| Formula | Symmetry | Case | Functional | Result | measured |
|---|---|---|---|---|---|
| Ge3N8Si3 | P-6, no. 174 | (0001) biaxial strain, ε = -1.2% | DFT-PBEsol | lowest optical phonon frequency at Γ (imaginary shown as negative) 131.5 1/cm; average high-frequency dielectric constant 4.696 | - |
| fluorite-type H2Lu | Fm-3m, no. 225 | - | DFT-r2SCAN | lowest optical phonon frequency at Γ (imaginary shown as negative) 998.8 1/cm | - |
| NbO3Tl | Pbcm, no. 57 | - | DFT-PBEsol | lowest optical phonon frequency at Γ (imaginary shown as negative) -67.52 1/cm | - |
| TaTiN2 | Imm2 | - | PET-OMat-S (machine-learned potential) | lowest optical phonon frequency at Γ (imaginary shown as negative) 248.0 1/cm | - |
| GaAlN2 | R3m | - | DFT-r2SCAN | lowest optical phonon frequency at Γ (imaginary shown as negative) 186.1 1/cm | - |
| HfMoS8Zr2 | C2/m, no. 12 | - | MACE-MPA-0 (machine-learned potential) | lowest optical phonon frequency at Γ (imaginary shown as negative) 12.87 1/cm | - |
| CeO3Sr | P3m1, no. 156 | (0001) biaxial strain, ε = -4.5% | DFT-PBE | lowest optical phonon frequency at Γ (imaginary shown as negative) 107.0 1/cm; average high-frequency dielectric constant 5.586; long-wavelength refractive index n_∞ averaged over polarisation directions 2.363 | - |
| CSn7 | P-43m, no. 215 | - | GFN1-xTB (tight binding) | lowest optical phonon frequency at Γ (imaginary shown as negative) -66.61 1/cm | - |
| GeO6Si2 | C2, no. 5 | +2% uniaxial strain parallel to [100] | rigid-ion Morse (force field) | lowest optical phonon frequency at Γ (imaginary shown as negative) 122.0 1/cm | - |
| half-Heusler TiNiGe | F-43m | - | DFT-PBEsol | lowest optical phonon frequency at Γ (imaginary shown as negative) 245.9 1/cm; average high-frequency dielectric constant 21.69 | - |
| NbP2Ta | P-6m2, no. 187 | - | DFT-r2SCAN | lowest optical phonon frequency at Γ (imaginary shown as negative) 125.9 1/cm | - |
| Al2LuO6Sc | P-3m1, no. 164 | - | DFT-r2SCAN | lowest optical phonon frequency at Γ (imaginary shown as negative) 107.4 1/cm | - |
| MoSSe | - | ultrathin sheet | PET-OMAD-S (machine-learned potential) | lowest optical phonon frequency at Γ (imaginary shown as negative) 200.9 1/cm | - |
| CaMoO6Sr2 | Fm-3m, no. 225 | at 3 GPa | DFT-PBE | lowest optical phonon frequency at Γ (imaginary shown as negative) -186.1 1/cm | - |
| geikielite (MgO3Ti) | R-3, no. 148 | - | DFT-PBEsol | lowest optical phonon frequency at Γ (imaginary shown as negative) 223.5 1/cm; average high-frequency dielectric constant 4.744; long-wavelength refractive index n_∞ averaged over polarisation directions 2.178; birefringence (n_e − n_o) -0.301 | refractive index 2.19 (geikielite (hexagonal), mean index) |
| Fe3Pd5 | Pmm2 | - | MACE-MPA-0 (machine-learned potential) | lowest optical phonon frequency at Γ (imaginary shown as negative) 61.14 1/cm | - |
| Al2Zn | P-3m1, no. 164 | - | DFT-PBEsol | lowest optical phonon frequency at Γ (imaginary shown as negative) 94.17 1/cm | - |
| GaIn2Sb3 | Imm2, no. 44 | - | DFT-r2SCAN | lowest optical phonon frequency at Γ (imaginary shown as negative) 43.43 1/cm | - |
| AlO3Sc | R3c, no. 161 | - | DFT-PBE | lowest optical phonon frequency at Γ (imaginary shown as negative) 227.3 1/cm | - |
| AgLaO7Ta2 | P4/mmm, no. 123 | - | SevenNet-l3i5 (machine-learned potential) | lowest optical phonon frequency at Γ (imaginary shown as negative) -70.86 1/cm | - |
| L12 Co3Nb | - | (001) biaxial strain, ε = -3% | AM05 | lowest optical phonon frequency at Γ (imaginary shown as negative) 193.6 1/cm | - |
| GeO4Si | Cmmm, no. 65 | at the lattice parameters of SnSiO4 | DFT-PBEsol | lowest optical phonon frequency at Γ (imaginary shown as negative) 166.2 1/cm | - |
| GaTe | - | sheet, +3% uniaxial strain in its plane, at right angles to a shortest lattice vector, other dimensions held | PBEsol+D3(BJ) | lowest optical phonon frequency at Γ (imaginary shown as negative) 38.27 1/cm | - |
| CaCl4Mg | C2/m, no. 12 | - | PBE+D3(BJ) | lowest optical phonon frequency at Γ (imaginary shown as negative) 80.82 1/cm | - |
| CaCdGeP2 | P63mc, no. 186 | -1% uniaxial strain parallel to [11-20] | SevenNet-l3i5 (machine-learned potential) | lowest optical phonon frequency at Γ (imaginary shown as negative) 21.05 1/cm | - |
| fluorite-type CoSi2 | Fm-3m, no. 225 | - | PET-MAD-S 1.6 (machine-learned potential) | lowest optical phonon frequency at Γ (imaginary shown as negative) 301.8 1/cm | - |
| HgS2Zn | P-3m1, no. 164 | - | rev-vdW-DF2 | lowest optical phonon frequency at Γ (imaginary shown as negative) 18.59 1/cm | - |
| NbMoN2 | P-6m2 | - | DFT-PBE | lowest optical phonon frequency at Γ (imaginary shown as negative) 178.0 1/cm | - |
| Ga8P5As2Sb | R3m | - | PET-OMat-S (machine-learned potential) | lowest optical phonon frequency at Γ (imaginary shown as negative) 32.54 1/cm | - |
| FeMgO4Pb2 | Pmmm, no. 47 | - | MACE-MPA-0 (machine-learned potential) | lowest optical phonon frequency at Γ (imaginary shown as negative) -133.5 1/cm | - |
| B1 ClLi | - | -1% uniaxial strain parallel to [111] | DFT-PBE | lowest optical phonon frequency at Γ (imaginary shown as negative) 181.3 1/cm | - |
| AgH8InK4 | Cmmm, no. 65 | - | PET-OMAD-S (machine-learned potential) | lowest optical phonon frequency at Γ (imaginary shown as negative) -608.0 1/cm | - |